Computed values

HSE06 run on tetragonal PbTiO3 in P4mm, W on Ti's site, with the pure elements as reservoirs (remark: a hybrid suits this metal reservoir poorly; not checked against measurements) finished: defect formation energy ΔHD,q (q = +2, EF = EV) = -0.21 eV